{"formula": "reaction of HCl with Ga(OH)2(H2O)–OGa(OH)2(H2O) (model compound for Ga2O3) that cleaves the Ga–O linkage in aqueous solution", "case": "3 extra explicit H2O, [preassociated etchant] = 1 M, via initial coordination of the entering group to the metal", "xc": "B3LYP-D4/C-PCM", "remark": "this method missed its lab check; the metal has fewer neighbors than in many solids, so may react far more easily than its film; the metal may hold too few waters; ωB97M-V's barriers on metals are below measured ones; forms with a further bridge, which can be much lower, were left out", "free-energy increase ΔG at 25 °C between the two states identified by ωB97M-V as setting the barrier [kJ mol⁻¹]": 12.7}
{"formula": "the aqueous cleavage of the Sc-O bond of Sc(OH)2(H2O)-OSi(OH)3 (a cluster model of a silicate of Sc) by OH⁻", "case": "3 further explicit waters, etchant at 1 mol/L, hydrolysis", "xc": "B3LYP-D4/C-PCM", "remark": "this method missed its lab check; the metal has fewer neighbors than in many solids, so may react far more easily than its film; the metal may hold too few waters; ωB97M-V's barriers on metals are below measured ones; forms with a further bridge, which can be much lower, were left out", "free-energy increase ΔG at 25 °C between the two states identified by ωB97M-V as setting the barrier [kJ mol⁻¹]": 38.4}
{"formula": "H3PO4-induced Ti–N bond rupture in the oxidized titanium nitride surface model Ti(OH)3-NH2 under aqueous conditions", "case": "plus 3 explicit H2O, etchant conc. 1 M, route beginning with attachment of the incoming group to the metal", "xc": "B3LYP-D4/C-PCM", "remark": "this method missed its lab check; the metal has fewer neighbors than in many solids, so may react far more easily than its film; the metal may hold too few waters; ωB97M-V's barriers on metals are below measured ones", "free-energy increase ΔG at 25 °C between the two states identified by ωB97M-V as setting the barrier [kJ mol⁻¹]": 43.6}
{"formula": "reaction of HF with TaO(OH)2–OTaO(OH)2 (model compound for Ta2O5) that cleaves the Ta–O linkage in aqueous solution", "case": "plus 4 explicit H2O, etchant conc. 1 M, route beginning with attachment of the incoming group to the metal", "xc": "B3LYP-D4/C-PCM", "remark": "this method missed its lab check; the vibrations don't confirm a saddle; the metal has fewer neighbors than in many solids, so may react far more easily than its film; the metal may hold too few waters; ωB97M-V's barriers on metals are below measured ones; forms with a further bridge, which can be much lower, were left out", "free-energy increase ΔG at 25 °C between the two states identified by ωB97M-V as setting the barrier [kJ mol⁻¹]": 60.4}
{"formula": "the aqueous cleavage of the Ge-O bond of GeF3-OSi(OH)3 (a cluster model of a silicate of Ge) by H2O2 (keeping its O-O bond)", "case": "3 further explicit waters, etchant at 1 mol/L, associative path", "xc": "B3LYP-D4/C-PCM", "remark": "this method missed its lab check; counts from a minimum that may not be reached", "free-energy increase ΔG at 25 °C between the two states identified by ωB97M-V as setting the barrier [kJ mol⁻¹]": 42.2}
{"formula": "wet-etch step in which aqueous HF2⁻ breaks the Al-N bond of the AlN cluster model AlCl2(H2O)-NHAl(OH)2(H2O)", "case": "plus 3 explicit H2O, etchant conc. 1 M, route beginning with attachment of the incoming group to the metal", "xc": "B3LYP-D4/C-PCM", "remark": "this method missed its lab check; the metal has fewer neighbors than in many solids, so may react far more easily than its film; the metal may hold too few waters; ωB97M-V's barriers on metals are below measured ones; forms with a further bridge, which can be much lower, were left out", "free-energy increase ΔG at 25 °C between the two states identified by ωB97M-V as setting the barrier [kJ mol⁻¹]": 64.4}
{"formula": "the aqueous cleavage of the Si-Ge bond of Si(GeH3)(OH)2-GeH3 (a cluster model of SiGe) by F⁻", "case": "1 further explicit water, etchant at 1 mol/L, associative path", "xc": "B3LYP-D4/C-PCM", "remark": "this method missed its lab check; with so few waters the barrier may be far off; ωB97M-V's barriers for Ge and SiGe are far above those from measured etch rates", "free-energy increase ΔG at 25 °C between the two states identified by ωB97M-V as setting the barrier [kJ mol⁻¹]": 34.3}
{"formula": "aqueous-phase F⁻ attack that cleaves the Si–N bond of the SiN_x model cluster Si(OH)3-NH2", "case": "extra explicit waters: 6, etchant: 1 M, mechanism: associative", "xc": "B3LYP-D4/C-PCM", "remark": "this method missed its lab check; ωB97M-V's Si-N barriers are far below those from measured etch rates", "free-energy increase ΔG at 25 °C between the two states identified by ωB97M-V as setting the barrier [kJ mol⁻¹]": 32.7}
{"formula": "Si-O hydrolysis step in acidic wet etching of SiO2 (modeled by the Si(OH)3-OSi(OH)3 cluster) with aqueous H3O⁺", "case": "extra explicit waters: 6, etchant: 1 M, mechanism: associative", "xc": "B3LYP-D4/C-PCM", "remark": "this method missed its lab check; a lower path may exist; probably too high, as the hydronium must stay beside the bond", "free-energy increase ΔG at 25 °C between the two states identified by ωB97M-V as setting the barrier [kJ mol⁻¹]": 78.8}
{"formula": "oxidation by aqueous H2SO5 of the Si–Si bond in silicon modeled as a Si(SiH3)2F–SiH3 cluster", "case": "3 more explicit waters, c(etchant) = 1 mol/L, etchant preassembled, oxidation in multiple steps", "xc": "B3LYP-D4/C-PCM", "remark": "this method missed its lab check", "free-energy increase ΔG at 25 °C between the two states identified by ωB97M-V as setting the barrier [kJ mol⁻¹]": 94.9}
{"formula": "combined attack of H3PO4 and H3O⁺ on a Si(OSiH3)3-OSiH3 cluster representing SiO2 with Si–O bond rupture in aqueous medium", "case": "3 additional explicit water molecules, 1 M preassociated etchant, associative pathway", "xc": "B3LYP-D4/C-PCM", "remark": "this method missed its lab check", "free-energy increase ΔG at 25 °C between the two states identified by ωB97M-V as setting the barrier [kJ mol⁻¹]": 74.9}
{"formula": "the aqueous cleavage of the Ge-O bond of Ge(OH)3-OSiH3 (a cluster model of SiGe's oxide) by H3PO4", "case": "6 further explicit waters, etchant at 1 mol/L, associative path", "xc": "B3LYP-D4/C-PCM", "remark": "this method missed its lab check", "free-energy increase ΔG at 25 °C between the two states identified by ωB97M-V as setting the barrier [kJ mol⁻¹]": 35.9}
{"formula": "the aqueous cleavage of the Hf-O bond of Hf(OH)3-OTi(OH)3 (a cluster model of doped or mixed HfO2) by HCl", "case": "3 further explicit waters, etchant at 1 mol/L, its parts already together, a path on which the metal first binds the new group", "xc": "B3LYP-D4/C-PCM", "remark": "this method missed its lab check; the metal has fewer neighbors than in many solids, so may react far more easily than its film; the metal may hold too few waters; ωB97M-V's barriers on metals are below measured ones; forms with a further bridge, which can be much lower, were left out", "free-energy increase ΔG at 25 °C between the two states identified by ωB97M-V as setting the barrier [kJ mol⁻¹]": 82.9}
{"formula": "wet-etch step in which aqueous OH⁻ breaks the Si-Ge bond of the SiGe cluster model Si(OH)3-Ge(SiH3)3", "case": "extra explicit waters: 3, etchant: 1 M, mechanism: associative", "xc": "B3LYP-D4/C-PCM", "remark": "this method missed its lab check; ωB97M-V's barriers for Ge and SiGe are far above those from measured etch rates", "free-energy increase ΔG at 25 °C between the two states identified by ωB97M-V as setting the barrier [kJ mol⁻¹]": 68.2}
{"formula": "aqueous cleavage of the Si-H bond of Si-H at a corner of a ten-atom cage cut from silicon and capped with H, as on a (111) face (a cluster model of silicon) by OH⁻ with N(CH3)4⁺", "case": "3 additional explicit water molecules, 1 M preassociated etchant, associative pathway", "xc": "B3LYP-D4/C-PCM", "remark": "this method missed its lab check", "free-energy increase ΔG at 25 °C between the two states identified by ωB97M-V as setting the barrier [kJ mol⁻¹]": 98.8}
{"formula": "the aqueous cleavage of the Si-Br bond of Si(SiH3)3-Br (a cluster model of silicon after a halogen's etch) by OH⁻", "case": "4 further explicit waters, etchant at 1 mol/L, direct path with no adduct", "xc": "B3LYP-D4/C-PCM", "remark": "this method missed its lab check; rough, as its top isn't a saddle", "free-energy increase ΔG at 25 °C between the two states identified by ωB97M-V as setting the barrier [kJ mol⁻¹]": 36.7}
{"formula": "Si(SiH3)2F-SiH3 silicon model cluster with its Si-Si bond oxidized by CH3C(O)OOH + HF in aqueous solution", "case": "3 more explicit waters, c(etchant) = 1 mol/L, etchant preassembled, oxidation in multiple steps", "xc": "B3LYP-D4/C-PCM", "remark": "this method missed its lab check", "free-energy increase ΔG at 25 °C between the two states identified by ωB97M-V as setting the barrier [kJ mol⁻¹]": 66.0}
{"formula": "solution-phase oxidation of the Ge-Ge linkage of Ge(GeH3)2(OH)-GeH3 (a molecular cluster representing germanium) by H2O2 together with F⁻ in water", "case": "3 more explicit waters, c(etchant) = 1 mol/L, etchant preassembled, oxidation in multiple steps", "xc": "B3LYP-D4/C-PCM", "remark": "this method missed its lab check; ωB97M-V's barriers for Ge and SiGe are far above those from measured etch rates", "free-energy increase ΔG at 25 °C between the two states identified by ωB97M-V as setting the barrier [kJ mol⁻¹]": 112.8}
{"formula": "oxidation of the Si–Ge bond in SiH3-GeH3 (a cluster model of SiGe) by aqueous H2O2 in the presence of HF", "case": "3 more explicit waters, c(etchant) = 1 mol/L, etchant preassembled, oxidation in multiple steps", "xc": "B3LYP-D4/C-PCM", "remark": "this method missed its lab check; ωB97M-V's barriers for Ge and SiGe are far above those from measured etch rates", "free-energy increase ΔG at 25 °C between the two states identified by ωB97M-V as setting the barrier [kJ mol⁻¹]": 124.0}
{"formula": "the aqueous oxidation of the Si-Si bond of SiH(OH)-Si on an edge of a ten-atom cage cut from silicon and capped with H, as on a (100) face (a cluster model of silicon) by H2O2 with HCl", "case": "3 further explicit waters, etchant at 1 mol/L, its parts already together, multistep oxidation", "xc": "B3LYP-D4/C-PCM", "remark": "this method missed its lab check", "free-energy increase ΔG at 25 °C between the two states identified by ωB97M-V as setting the barrier [kJ mol⁻¹]": 104.2}
{"formula": "the aqueous cleavage of the Si-Cl bond of Si(SiH3)3-Cl (a cluster model of silicon after a halogen's etch) by NH3", "case": "3 further explicit waters, etchant at 1 mol/L, associative path", "xc": "B3LYP-D4/C-PCM", "remark": "this method missed its lab check; rough, as its top isn't a saddle", "free-energy increase ΔG at 25 °C between the two states identified by ωB97M-V as setting the barrier [kJ mol⁻¹]": 38.3}
{"formula": "OH⁻(aq) with N(CH3)4⁺(aq) cleaving the Si-Si bond of Si(OH)F-Si on an edge of a ten-atom silicon cluster capped with H modelling a (100) surface", "case": "3 additional explicit water molecules, 1 M preassociated etchant, associative pathway", "xc": "B3LYP-D4/C-PCM", "remark": "this method missed its lab check", "free-energy increase ΔG at 25 °C between the two states identified by ωB97M-V as setting the barrier [kJ mol⁻¹]": 63.4}
{"formula": "oxidation by aqueous H2SO5 of the Si–Si bond in silicon modeled as a Si(SiH3)(OH)2–SiH3 cluster", "case": "3 additional explicit water molecules, 1 M preassociated etchant, single-step oxidation", "xc": "B3LYP-D4/C-PCM", "remark": "this method missed its lab check", "free-energy increase ΔG at 25 °C between the two states identified by ωB97M-V as setting the barrier [kJ mol⁻¹]": 91.8}
{"formula": "reaction of HF with Y(OH)F(H2O)–OY(OH)2(H2O) (model compound for Y2O3) that cleaves the Y–O linkage in aqueous solution", "case": "plus 3 explicit H2O, etchant conc. 1 M, route beginning with attachment of the incoming group to the metal", "xc": "B3LYP-D4/C-PCM", "remark": "this method missed its lab check; the metal has fewer neighbors than in many solids, so may react far more easily than its film; the metal may hold too few waters; ωB97M-V's barriers on metals are below measured ones; forms with a further bridge, which can be much lower, were left out", "free-energy increase ΔG at 25 °C between the two states identified by ωB97M-V as setting the barrier [kJ mol⁻¹]": 27.1}